Calculated properties

Within r²SCAN with HSE06's shift, amorphous In2O3-SnO2 (36.1 mol% SnO2, balance In2O3) (remark: a learned potential made the glass) is found to have an index of refraction (n) for 633 nm light of 2.137.
Within r²SCAN with HSE06's shift, amorphous In51Sn49 oxide (remark: a learned potential made the glass) is found to have an index of refraction (n) for 633 nm light of 2.138.
amorphous ZnO-HfO2-Ga2O3 (molar ratio 66.7:30.8:2.6) was studied in r²SCAN with HSE06's shift (remark: a learned potential made the glass), where its index of refraction (n) for 633 nm light equals 2.024.
amorphous In2O3-ZnO-SnO2 (29.9 mol% In2O3 and 24.7 mol% SnO2, balance ZnO) was studied in r²SCAN with HSE06's shift (remark: a learned potential made the glass), where its index of refraction (n) for 633 nm light equals 2.114.
amorphous ZnO-Ga2O3 (molar ratio 72.6:27.4) was studied in r²SCAN with HSE06's shift (remark: a learned potential made the glass), where its index of refraction (n) for 633 nm light equals 1.952.
amorphous Al0.77La0.23O1.02N0.32 was studied in r²SCAN with HSE06's shift (remark: a learned potential made the glass), where its index of refraction (n) for 633 nm light equals 1.895.
amorphous SiO2-MgO-Al2O3-TiO2 (molar ratio 57:25.7:11.7:5.6) was studied in r²SCAN with HSE06's shift (remark: a learned potential made the glass), where its index of refraction (n) for 633 nm light equals 1.593.
amorphous B59H8N33 (2.444 g/cm3) was studied in r²SCAN with HSE06's shift (remark: a learned potential made the glass; this method failed a lab check: refractive index), where its index of refraction (n) for 633 nm light equals 2.657.